Simulation summary

Q: What does PBEsol give for the point defect Pd_Ga[0] (4-fold site) in SrPdAuGa2 (Cmme, no. 67) (30-atom supercell)?
A: The density of states within about 0.4 eV of the Fermi level is 0.501 states/eV per atom.

Task: estimate the r²SCAN result for a neutral Sr vacancy in Sr2Ag4SbAs3 (P-4m2) (30-atom cell).
Answer: density of states within about 0.4 eV of the Fermi level 0.318 states/eV per atom

Q: What does HSE12 give for PtGe2 (Pnnm, no. 58)?
A: The density of states within about 0.4 eV of the Fermi level is 0.271 states/eV per atom.

Q: What does OFR2 give for a neutral H interstitial in YbP (Fm-3m) (32-atom cell)?
A: The density of states within about 0.4 eV of the Fermi level is 0.115 states/eV per atom.

Task: estimate the HSEsol result for the point defect Fe_Co (3-fold site) in CoAg (P-3m1, no. 164) (dopant: Fe, 25%).
Answer: density of states within about 0.4 eV of the Fermi level 0.378 states/eV per atom, spin polarisation near the Fermi level -40.41 %, net spin moment of the cell 9.459 μB and largest spin moment on one atom 3.335 μB

Task: estimate the BEEF-vdW result for the point defect Mo_Ta in TaCo7 (Fm-3m, no. 225) (substitution level 1/4).
Answer: density of states within about 0.4 eV of the Fermi level 1.097 states/eV per atom, spin polarisation near the Fermi level -58.66 % and largest spin moment on one atom 1.920 μB

Q: What does LAK give for IrPtPd2Ge4 (Pm, no. 6)?
A: The density of states within about 0.4 eV of the Fermi level is 0.265 states/eV per atom.

Task: estimate the r2SCAN+SOC result for the point defect V_Si[0] (site 6 of 10) in Sn3GeSi10 (Cm, no. 8) (42-atom supercell).
Answer: density of states within about 0.4 eV of the Fermi level 0.182 states/eV per atom

Q: What does HISS give for the point defect Te_i[0] in Sc3Sb2Te (P6_3/mmc, no. 194) (48-atom supercell)?
A: The density of states within about 0.4 eV of the Fermi level is 0.297 states/eV per atom.

Q: What does mBEEF give for Ti2MnIr2NiAl2 (P-4m2, no. 115)?
A: The density of states within about 0.4 eV of the Fermi level is 0.389 states/eV per atom.

Task: estimate the vdW-DF3-opt1 result for the point defect V_Ag[0] in PtPd9Ag2 (P4/mmm, no. 123) (24-atom supercell).
Answer: density of states within about 0.4 eV of the Fermi level 1.418 states/eV per atom

Q: What does vdW-DF3-opt2 give for the point defect V_Sn[0] in In5Sn2Bi4 (P2/m, no. 10) (33-atom supercell) (remark: doubtful)?
A: The density of states within about 0.4 eV of the Fermi level is 0.494 states/eV per atom.

Task: estimate the r²SCAN result for the point defect V_Au[0] in Ca4PdAu2Ag (R-3m, no. 166) (32-atom supercell).
Answer: density of states within about 0.4 eV of the Fermi level 0.545 states/eV per atom

Task: estimate the r2SCAN+SOC result for the point defect V_Zn[0] (site 1 of 4) in Zr3PdZn8 (Cm, no. 8) (36-atom supercell).
Answer: density of states within about 0.4 eV of the Fermi level 0.570 states/eV per atom

Q: What does HSE06 give for Au3CuSn4 (P-3m1)?
A: The density of states within about 0.4 eV of the Fermi level is 0.307 states/eV per atom.

Task: estimate the r2SCAN+rVV10 result for LaPdIn4 (Cmcm, no. 63).
Answer: density of states within about 0.4 eV of the Fermi level 0.338 states/eV per atom